Simulation summary

4H-silicon carbide, B interstitial (B_i), 4H polytype, charge +2, spin 1/2, about C3v symmetry, nucleus: C with 1 B at 1.67 Å and 4 Si at 1.94 to 2.02 Å, 1.67 Å from the atom with the most spin, mean of 3 alike / PBEsol on HSE06 geometries / isotropic HFCC for ¹³C 3.05 MHz / dipolar part of the ¹³C hyperfine interaction, (A∥ − A_iso)/2 4.41 MHz / local spin population from Voronoi analysis 0.050 electrons